Calculated properties

* Ni$_7$RhPd$_2$ [C2, monoclinic]: HSEsol (remark: doubtful: the cells may be in different spin or electronic states, so their differences needn't come from the stated change) ΔE$_{mix}$ vs. Immm Rh$_4$Pd and Immm Ni$_4$Pd -37.12 meV atom⁻¹